Computed values

Task: estimate the PBE result for SnHfTi<sub>2</sub>O<sub>8</sub> (P3m1, no. 156) (remark: doubtful: the cell and its end members may not have kept one structure).
Answer: mixing energy relative to SnHf<sub>3</sub>O<sub>8</sub> and SnTi<sub>3</sub>O<sub>8</sub> in the P3m1 structure 0.980 meV per atom